[ωB97M-V without VV10//ωB97X-D3(BJ)] gaseous Y(SMe)3, name: tris(methanethiolato)yttrium: dipole moment = 0.03 D
[HSE06 hybrid DFT] o-hafnium(IV) oxide [Pca21], ruthenium atom occupying a hafnium lattice site (Ru_{Hf}), using elemental reference phases for the atomic chemical potentials (remark: a hybrid suits this metal reservoir poorly; not checked against measurements): charge-state -1 formation energy (EF at the VB maximum) = 11.66 eV, charge-state -2 formation energy (EF at the VB maximum) = 15.63 eV, charge-state -4 formation energy (EF at the VB maximum) = 25.38 eV
[r2SCAN + a Boltzmann size-effect model] MgAl2 [I41/amd], (101)-oriented single crystal, current direction [010], completely diffuse boundary scattering at the surfaces (remark: not checked against measurements; its bulk resistivity comes from a calculation that missed its lab check): thin-film resistivity at 295 K and 5 nm thickness = 11.3 uOhm cm, thin-film resistivity at 295 K and 10 nm thickness = 8.48 uOhm cm, thin-film resistivity at 295 K and 20 nm thickness = 6.93 uOhm cm
[DD-RSH-CAM] ordered In0.75Al0.25As [P-43m], interstitial fluorine (F_{i}), chemically ordered alloy (remark: a lower state may be missing; spin-orbit coupling matters here, and is left out; this method missed its lab check): (+/-) level relative to the valence band maximum = 0.22 eV, (+/-) level's depth below the conduction band minimum = 0.93 eV
[LAK on r2SCAN geometries] amorphous InGaZnO4 cooled from the melt at 270 K/ps, O atom (bonded to 1 In and 2 Ga at 1.93 to 2.18 Å), pristine, quenched model 1 (remark: such values missed their lab check; a learned potential made the glass): electric quadrupole coupling constant C_Q of the O-17 nucleus = 4.08 MHz
[r2SCAN+rVV10//rev-vdW-DF2] bond scission of adsorbed HCHO that gives CH2* and O* on molybdenum (111) (remark: not checked against measurements): surface reaction energy ΔE, each adsorbate in its own cell = -1.01 eV
[one-shot HSE06 on r2SCAN+rVV10 orbitals and geometries] a free-standing (100) film of 6 cation layers cut from brookite (Pbca) TiO2, indexed on a 9.2 × 5.4 × 5.1 Å cell, with 1 × (O added as a peroxide) on each face per 28 Å² cell (remark: not checked against measurements; one-shot gaps come out too wide in this compound; the k-mesh can miss a band edge): χ (bulk CBM, two-surface average) = 4.56 eV
[rev-vdW-DF2] beta-triniobium octabromide (remark: not checked against measurements; open d shells are described poorly without a U): E_form (from solid Nb and Br₂ gas) = -1.19 eV per atom
[r2SCAN+rVV10] unsupported 6-cation-layer (100) slab cleaved from ferroelectric o-HfO2 (Pca21), polar axis c, 1×2 cell, bare, doped with 1 Ti for Hf per 51 Å² cell, dopants in the second cation layer (remark: not checked against measurements): mean Ti ECoN = 5.2, average Ti bond length = 1.949 angstrom, ⟨q_Bader⟩ of Ti = 2.33 e, bond-vector change averaged over bonds far from the dopants = 0.01 angstrom
[r2SCAN ΔSCF on r2SCAN+rVV10 geometries] bare W(110), surface W atom (bonded to 10 W, and to O of the adsorbate; 0.1 Å above the adsorbate-free surface's top heavy atom; one of 6 alike) beside intact adsorbed RuO4, coverage 0.88 per nm² (remark: its lab check passed, but had no case like this; partly dissociated, with a bond stretched by over 18%; at best metastable, as a reacted form is lower): tungsten 4f7/2 electron binding energy below the Fermi level after calibration against a single experimental peak = 31.40 eV, W 4f7/2 relative binding energy (substrate line set to zero) = 0.01 eV, W 4f7/2 BE shift from the substrate line (initial-state part only) = 0.20 eV, final-state contribution to the W 4f7/2 core-level shift relative to the substrate peak = -0.19 eV
[r2SCAN+rVV10] a-SiOCN (11 at.% H, Si40O40N18C10H14 supercell), one Cl2 molecule, lowest-energy site in one cell, centered 3.25 Å from the nearest atom of the pristine glass, shortest contact Cl–H 2.90 Å (remark: not checked against measurements; the glass is a bond-switching model; for the intact gas, which may also react with the glass): incorporation energy E_inc (free-gas reference, negative means bound) = -0.60 eV, zero-point correction to the dissolution energy = 0.02 eV
[DFT-LDA] antipolar Pbca phase of Hf0.5Zr0.5O2 with 25% Ce substitution on the cation sublattice, fully relaxed, single Hf12Zr12Ce8O64 SQS: shortest pseudocubic lattice parameter = 5.101 angstrom, intermediate pseudocubic lattice constant = 5.126 angstrom, longest pseudocubic lattice constant = 5.250 angstrom